Calculated properties

K<sub>3</sub>Au<sub>2</sub>I [P4/mmm, #123]
functional: vdW-DF3-opt1
remark: doubtful: the gap is so narrow that the bands may be inverted
hole effective mass m<sub>h</sub>* harmonically averaged over directions: 0.226 m₀

Ca<sub>6</sub>SnO<sub>8</sub> [Fm-3m, #225]
functional: PBEsol
hole effective mass m<sub>h</sub>* harmonically averaged over directions: 1.049 m₀
G<sub>VRH</sub>: 68.22 GPa
Hill-averaged Young's modulus: 168.4 GPa
second-order elastic constant C<sub>11</sub>: 199.6 GPa
second-order elastic constant C<sub>12</sub>: 58.75 GPa

ScInO<sub>3</sub> [Pmn2<sub>1</sub>, #31]
functional: r2SCAN
remark: doubtful
hole effective mass m<sub>h</sub>* harmonically averaged over directions: 1.911 m₀

Na<sub>2</sub>CsNbO<sub>4</sub> [I-42m, #121]
functional: GAM
remark: doubtful
hole effective mass m<sub>h</sub>* harmonically averaged over directions: 2.765 m₀

SrAuSF [P4/nmm, #129]
functional: PBEsol
remark: doubtful
hole effective mass m<sub>h</sub>* harmonically averaged over directions: 0.516 m₀

La<sub>2</sub>OSeF<sub>2</sub> [R-3m, #166]
functional: r²SCAN+rVV10
hole effective mass m<sub>h</sub>* harmonically averaged over directions: 1.213 m₀

BaCaCdAs2 [Cmc21]
functional: PBEsol
hole effective mass m<sub>h</sub>* harmonically averaged over directions: 0.209 m₀
G<sub>VRH</sub>: 29.04 GPa
Hill-averaged Young's modulus: 71.89 GPa
ν (Hill average): 0.238
longitudinal sound velocity v<sub>l</sub> (polycrystalline): 3.979 km s⁻¹

RbNaSe [P4/nmm, #129]
functional: r²SCAN+D4
hole effective mass m<sub>h</sub>* harmonically averaged over directions: 1.238 m₀

Ba<sub>2</sub>ScAsO<sub>6</sub> [Fm-3m, #225]
functional: SOGGA
remark: doubtful
hole effective mass m<sub>h</sub>* harmonically averaged over directions: 1.219 m₀

ZnInAsTe [R3m, #160]
functional: TASK
hole effective mass m<sub>h</sub>* harmonically averaged over directions: 0.424 m₀

SrBaNI [P-6m2]
functional: PBEsol
remark: doubtful
hole effective mass m<sub>h</sub>* harmonically averaged over directions: 2.987 m₀

Ti2Ir2BiSb [P-4m2]
functional: LDA
hole effective mass m<sub>h</sub>* harmonically averaged over directions: 0.520 m₀
G<sub>VRH</sub>: 58.48 GPa
Hill-averaged Young's modulus: 157.5 GPa
second-order elastic constant C<sub>11</sub>: 251.3 GPa
second-order elastic constant C<sub>12</sub>: 128.2 GPa

YAgS<sub>2</sub> [P2/m, #10]
functional: PBEsol
hole effective mass m<sub>h</sub>* harmonically averaged over directions: 0.413 m₀
G<sub>VRH</sub>: 22.99 GPa
Hill-averaged Young's modulus: 61.39 GPa
ν (Hill average): 0.335
longitudinal sound velocity v<sub>l</sub> (polycrystalline): 4.367 km s⁻¹

BeZnSn<sub>2</sub>As<sub>4</sub> [I-4, #82]
functional: BEEF-vdW
remark: doubtful: the gap is so narrow that the bands may be inverted
hole effective mass m<sub>h</sub>* harmonically averaged over directions: 0.050 m₀

Li3MoS3F3 [R3]
functional: r2SCAN
hole effective mass m<sub>h</sub>* harmonically averaged over directions: 0.419 m₀

NbTe<sub>2</sub>Br<sub>2</sub> [P-1, #2]
functional: r²SCAN+D3(BJ)
hole effective mass m<sub>h</sub>* harmonically averaged over directions: 1.479 m₀

CaMg<sub>2</sub>H<sub>6</sub> [P4/mmm, #123]
functional: vdW-DF-C09
hole effective mass m<sub>h</sub>* harmonically averaged over directions: 0.563 m₀

KNaLiVSe<sub>4</sub> [I-4, #82]
functional: HSE06
hole effective mass m<sub>h</sub>* harmonically averaged over directions: 0.943 m₀

MgThI4Br2 [C2/m]
functional: r²SCAN+rVV10
hole effective mass m<sub>h</sub>* harmonically averaged over directions: 1.668 m₀

CdZn<sub>7</sub>S<sub>5</sub>Se<sub>3</sub> [P3m1, #156]
functional: r²SCAN+rVV10
hole effective mass m<sub>h</sub>* harmonically averaged over directions: 0.502 m₀

Pb<sub>6</sub>S<sub>5</sub>Te [C2/m, #12]
functional: PBEsol
remark: doubtful: the gap is so narrow that the bands may be inverted
hole effective mass m<sub>h</sub>* harmonically averaged over directions: 0.108 m₀

RbYSeTe [R3m, #160]
functional: rev-vdW-DF2
hole effective mass m<sub>h</sub>* harmonically averaged over directions: 0.376 m₀

HgZn3S2Se2 [Pmm2]
functional: r2SCAN
hole effective mass m<sub>h</sub>* harmonically averaged over directions: 0.294 m₀

GaNbO<sub>4</sub> (gallium orthoniobate) [Pnc2, #30]
functional: r2SCAN
hole effective mass m<sub>h</sub>* harmonically averaged over directions: 2.153 m₀
structural energy difference relative to the C2/m form: 22.56 meV atom⁻¹